{"formula": "oxygen vacancy in amorphous mixed In–Ga oxide, metal ratio In:Ga = 1:5", "xc": "DD-PBE0", "remark": "a learned potential made the glass; not checked against measurements", "standard deviation over sites of the lowest single-hop barrier (charge +2, the vacancy moves) [eV]": 0.45}
{"formula": "InGaZnO₄ in the amorphous phase", "case": "O atom (bonded to 2 In and 1 Zn; to 2 In, 1 Ga and 1 Zn without the defect; 3.70 Å from the defect) at interstitial H (charge +1; as a hydroxyl; nearest metals Ga at 2.6 Å, In at 2.6 Å, Zn at 2.6 Å, Zn at 2.9 Å and Ga at 3.2 Å)", "xc": "HSE06 on r2SCAN geometries", "remark": "such values missed their lab check; a learned potential made the glass; includes a lasting rearrangement of the glass", "quadrupole coupling C_Q of ¹⁷O [MHz]": 3.45}
{"formula": "vapor-phase Cu(O₂CH) splitting into one copper atom and O₂CH", "xc": "B2GP-PLYP-D3(BJ)//ωB97X-D3(BJ)", "remark": "not checked against measurements", "bond dissociation energy at 0 K [eV]": 3.70}
{"formula": "breaking of the silicon–silicon bond in Si(GeH₃)(SiH₃)(OH)-SiH₃ (a molecular model of SiGe) by the HF₂⁻ ion in water", "case": "3 further explicit waters, etchant at 1 mol/L, associative path", "xc": "LC-ωPBE-D3(BJ)/SMD//B3LYP-D4", "remark": "this method missed its lab check; no saddle was found, so a constrained structure stands in for it", "Gibbs energy of the second transition state relative to the separated reactants (Si-Si breaks, 25 °C) [kJ/mol]": 93.2}
{"formula": "bcc Mo(110) / Ir2Si-terminated MnP-type IrSi(101) junction", "case": "listed from the bottom up, matched at 15:4 surface cells, strained by up to 2.7%, close-packed rows parallel", "xc": "RPBE", "remark": "the same calculation in r2SCAN missed its lab check; an idealized interface; a lower structure may exist", "work of adhesion (between the lower Mo and the upper IrSi) [J/m²]": 3.41}
{"formula": "SnO2 (P42/mnm) with Zr on 4.17% of the Sn sites (1.1×10²¹ cm⁻³)", "case": "periodic array of neutral dopants, at the undoped r2SCAN lattice, no spin-orbit coupling", "xc": "HSE06 on r2SCAN geometries", "remark": "not checked against measurements", "shift of the valence band edge on doping (aligned at the host's cores) [eV]": 0.003, "spectral weight kept by the valence band edge [%]": 100, "share of the valence band edge on Zr [%]": 0.0, "shift of the conduction band edge on doping (aligned at the host's cores) [eV]": 0.187, "spectral weight kept by the conduction band edge [%]": 94, "share of the conduction band edge on Zr [%]": 0.5}
{"formula": "InSb", "sg": "F-43m", "case": "coherent twin boundary on (111), a rotation twin, under 3% compressive strain along the plane's normal, counting the work against that constant stress", "xc": "PBEsol on r2SCAN geometries", "remark": "not checked against measurements", "fault energy [mJ/m²]": 21.0}
{"formula": "Mo(NH₃)Br(ad) → Mo(NH₂)Br(ad) + H(ad) on β-Mo₂N(001) (Mo/N-terminated)", "xc": "r2SCAN+rVV10//rev-vdW-DF2", "remark": "this method puts whole depositions too far uphill; the program warned about an electronic state", "reaction energy (each species adsorbed separately) [eV]": -0.96}
{"formula": "tungsten carbide (WC)", "sg": "P6̄m2, #187", "case": "randomly placed B atoms on C sites, 11.8 per 100 lattice sites, or 24% of the C sites", "xc": "DFT (PBEsol)", "shortest distance from B to the nearest B [Å]": 2.80, "shortest distance from B to the nearest C [Å]": 2.83, "shortest distance from B to the nearest W [Å]": 2.19, "shortest distance from C to the nearest C [Å]": 2.82, "shortest distance from C to the nearest W [Å]": 2.17, "shortest distance from W to the nearest W [Å]": 2.80}
{"formula": "amorphous Ga-Zn oxide (Ga:Zn = 5:1)", "case": "Ga atom (bonded to 4 O at 1.82 to 1.93 Å), defect-free, quenched sample 1", "xc": "HSE06 on r2SCAN geometries", "remark": "such values missed their lab check; a learned potential made the glass", "quadrupole coupling C_Q of ⁷¹Ga [MHz]": 27.3}
{"formula": "gaseous RhH2F", "case": "name: fluorodihydridorhodium", "xc": "r2SCAN-D4//ωB97X-D3(BJ)", "remark": "not checked against measurements; a species has a lower, rearranged form", "vertical ionization energy [eV]": 9.82, "vertical electron affinity [eV]": 1.10, "adiabatic electron affinity [eV]": 2.15}
{"formula": "sulfur at the coincidence-lattice interface between Mo(110) and the Si-terminated (111) face of cubic 3C-SiC", "case": "one solute atom per 0.84 nm², matched at 6:5 surface cells, rotated by 19.5°, SiC strained by 2.3% and 0.2%", "xc": "RPBE", "remark": "the same calculation in r2SCAN missed its lab check; an idealized interface, with no sites tried inside the SiC", "Rice-Wang change in the work of separation per solute atom (negative if embrittling) (solute on the Mo fracture surface) [eV]": -2.62}
{"formula": "Si(001)–SiO₂ interface model 3", "case": "Si atom (bonded to 1 O at 1.64 Å and 3 Si at 2.33 to 2.35 Å; 2.9 Å from the defect's centre; 2.4 Å into the Si from the interface) at a regular Si-Si bond with added F (charge 0; spin moment 1 μB; 0.5 Å into the Si from the interface) in a stack", "xc": "PBEsol ΔSCF on HSE06 geometries", "remark": "atoms' shifts narrowly missed their lab check; one small model of the interface; the passivant doesn't stay bonded at the defect; the named bond stays whole, and another breaks; the frozen core made Si's shifts 12% too large in test molecules", "initial-state part of the Si 2p shift (relative to the same atom without the defect) [eV]": 0.05, "final-state (screening) part of the Si 2p shift (relative to the same atom without the defect) [eV]": -0.01}
{"formula": "dangling bond on a Ga atom back-bonded to two Sb and one O, near the interface between Al₂O₃ and GaSb(001) terminated by Ga", "case": "0.2 Å into the GaSb from interface 1, the upper cation-terminated (001) face of GaSb against Al2O3, total charge 0, reaction: Ga• + H2 → Ga-H + H", "xc": "DFT (r2SCAN)", "remark": "one path at one site in one model; the released atom ends up bonded, not free; not checked against measurements", "energy of the initial state relative to the neutral dangling bond alone and H2 in the gas [eV]": 0.21, "energy of the transition state relative to the neutral dangling bond alone and H2 in the gas [eV]": 1.45, "reaction energy from separated reactants to separated products [eV]": 1.73}
{"formula": "β-Si3N4(0001) with 6.0 NH2 and 6.0 NH per nm²", "case": "band of the bend of NH bonded to two Si (the 2nd highest in wavenumber of 4 such; one mode per cell) at the reacting site after the step N-H* + Si(nPr)Cl3 → N-Si(nPr)Cl2* + HCl, 1.5 nm² cell", "xc": "DFT (PBEsol)", "remark": "such values missed their lab check in r2SCAN+rVV10; the product may have lower forms", "harmonic wavenumber [cm-1]": 1190}
{"formula": "gas-phase dissociation Ga(OEt)3⁻ → Ga(OEt)2⁻ + OEt", "xc": "ωB97M-V//ωB97X-D3(BJ)", "remark": "not checked against measurements; a structure keeps a stray imaginary mode", "dissociation energy at 0 K [eV]": 2.13}
{"formula": "selenium–gold neutral-atom pair in isolation", "case": "lowest electronic state found, classical scattering by the repulsive part of the potential, by centre-of-mass energy", "xc": "scalar-relativistic MP2", "remark": "not checked against measurements", "momentum-transfer cross section (at 100 eV) [Å²]": 4.84, "momentum-transfer cross section (at 300 eV) [Å²]": 3.21, "momentum-transfer cross section (at 1000 eV) [Å²]": 1.84, "momentum-transfer cross section (at 3000 eV) [Å²]": 1.01}
{"formula": "acidic hydrolysis of SiH(SiH₃)₂–Cl (a cluster model for Si after halogen-based etching) at its Si–Cl bond by H₃O⁺ in water", "case": "3 further explicit waters, etchant at 1 mol/L, direct path with no adduct", "xc": "LC-ωPBE-D3(BJ)/SMD//B3LYP-D4", "remark": "this method missed its lab check; probably too high, as the hydronium must stay beside the bond", "Gibbs energy of the reactant complex relative to the separated reactants (25 °C) [kJ/mol]": 34.4, "Gibbs energy of the transition state relative to the separated reactants (Si-O forms and Si-Cl breaks, 25 °C) [kJ/mol]": 109.1, "Gibbs energy of the product complex relative to the separated reactants (25 °C) [kJ/mol]": 62.4}
{"formula": "bare W(110)", "case": "C atom (bonded to 3 H and C) of intact adsorbed EtCOOH, coverage 0.88 per nm²", "xc": "PBEsol ΔSCF on r2SCAN+rVV10 geometries", "remark": "not checked against measurements", "core-level C 1s binding-energy shift (relative to C bonded to 3 H and C in gaseous EtCOOH, after adding the adsorbate-free surface's work function) [eV]": -1.48}
{"formula": "Hf(OEt)4 adsorbed on bare Ru(0001)", "case": "coverage 0.63 per nm², intact", "xc": "r2SCAN+rVV10", "net Bader charge on the adsorbate [e]": -0.16, "work function change on adsorption [eV]": -1.17}
{"formula": "SiH2F2 adsorbed on Si-terminated hexagonal MoSi2(10-11)", "xc": "detailed balance with unit sticking on r2SCAN+rVV10//rev-vdW-DF2", "remark": "the same calculation in rev-vdW-DF2 missed its lab check on binding energies", "log10 of the desorption rate constant in s⁻¹ (200 °C)": 12.7, "log10 of the desorption rate constant in s⁻¹ (300 °C)": 13.0, "log10 of the desorption rate constant in s⁻¹ (400 °C)": 13.2}
{"formula": "freestanding Hf₀.₅Zr₀.₅O₂ membrane with (110) faces and 6 cation layers, derived from the tetragonal P42/nmc polymorph", "case": "indexed on a 3.6 × 3.6 × 5.2 Å cell, Hf and Zr in alternate planes, with 2 H2O taken up on each face per 26 Å² cell", "xc": "one-shot HSE06 on r2SCAN+rVV10 orbitals and geometries", "remark": "not checked against measurements; it may have no barrier to the lower form; only metastable", "energy relative to the bulk monoclinic (P21/c) phase and free H2O at 0 K [meV per cation]": 91.8}
{"formula": "W-substitutional Sn in freestanding ML 2H-WSe₂", "xc": "dielectric-dependent range-separated hybrid r2SCAN", "remark": "such values missed their lab check", "transition level above valence band (-1/-2) [eV]": 2.17, "transition level below conduction band (-1/-2) [eV]": 0.40, "transition level relative to the vacuum level (-1/-2) [eV]": -3.59}
{"formula": "the reaction Si2H6* → SiH3SiH2* + H* on Mo(110) precovered with 2.9 (CH3)3CN per nm²", "case": "1.75 nm² cell", "xc": "harmonic transition-state theory on rev-vdW-DF2", "remark": "this method missed its lab check on clean surfaces' barriers; it may split as it lands; the saddle is mainly another motion than the bond's breaking", "log10 of the forward rate constant in s⁻¹ (200 °C)": 8.7, "log10 of the forward rate constant in s⁻¹ (300 °C)": 9.2, "log10 of the forward rate constant in s⁻¹ (400 °C)": 9.6}
{"formula": "reactant adduct in the vapor-phase protolysis step Al(CH₃)₃ + N₂H₄ → Al(NH₂NH)(CH₃)₂ + CH₄", "case": "singlet", "xc": "ωB97X-D3(BJ)", "Al-C distance (bond that the reaction breaks) [Å]": 1.98, "Al-C Mayer bond order (bond that the reaction breaks)": 1.00, "H-N distance (bond that the reaction breaks) [Å]": 1.01, "H-N Mayer bond order (bond that the reaction breaks)": 0.98, "Al-N distance (bond that the reaction forms) [Å]": 2.08, "Al-N Mayer bond order (bond that the reaction forms)": 0.50}
{"formula": "gas-phase dissociative electron attachment e⁻ + Mo(NtBu)Cl → Mo(NtBu)⁻ + Cl", "xc": "PBE0-D3(BJ)//ωB97X-D3(BJ)", "remark": "not checked against measurements", "thermochemical threshold energy at 0 K [eV]": 4.41}
{"formula": "tausonite (strontium titanate)", "case": "boron replacing oxygen", "xc": "HSE06 + a hydrogenic model with r2SCAN's band mass", "remark": "the host's gap is unsure", "transition level above valence band (+1/0) [eV]": 3.33, "transition level below conduction band (+1/0) [eV]": 0.00}
{"formula": "gaseous Ir(NO)⁻", "case": "doublet, anion of: nitrosyliridium", "xc": "ωB97X-D3(BJ)", "Hirshfeld charge on the Ir atom [e]": -0.63, "Hirshfeld charge on the nitrosyl ligand [e]": -0.37, "Hirshfeld spin population on the Ir atom": 0.88, "Hirshfeld spin population on the nitrosyl ligand": 0.12}
{"formula": "freestanding HfO₂ membrane with (110) faces and 6 cation layers, derived from the tetragonal P42/nmc polymorph", "case": "indexed on a 3.6 × 3.6 × 5.2 Å cell, at +1.5% biaxial strain, bare, held to its symmetry", "xc": "one-shot HSE06 on r2SCAN+rVV10 orbitals and geometries", "remark": "not checked against measurements", "energy of the equally strained crystal that it was cut from relative to the bulk monoclinic (P21/c) phase without strain [meV per cation]": 172.3}
{"formula": "SiO₂ glass", "case": "reaction Si-O + HBr → Si-Br + H-O of one molecule with one Si-O bond, at one 1.62 Å bond picked for a low product, with the attacked Si bonded to 4 O, and the leaving O to 2 Si at an angle of 143° to the bond, in the product", "xc": "r2SCAN+rVV10", "remark": "a learned potential made the glass", "distance from the attacked Si to the leaving O [Å]": 3.68, "distance from the attacked Si to the molecule's Br [Å]": 2.19, "distance from the molecule's Br to the transferred H [Å]": 3.33, "distance from the leaving O to the transferred H [Å]": 0.97}
{"formula": "gaseous ICl2", "case": "name: iodine dichloride", "xc": "ωB97M-V//ωB97X-D3(BJ)", "remark": "spin-contaminated", "Cl 3p share of the orbital emptied by vertical ionization [%]": 50, "I 5p share of the orbital emptied by vertical ionization [%]": 46, "root-mean-square radius of the orbital emptied by vertical ionization [Å]": 2.1}
{"formula": "single Pt atom adsorbed on graphene", "case": "unreacted with the surface", "xc": "rev-vdW-DF2", "remark": "the same calculation in r2SCAN+rVV10 missed its lab check; the program warned about an electronic state", "binding energy against the free atom (positive if bound) [eV]": 1.87}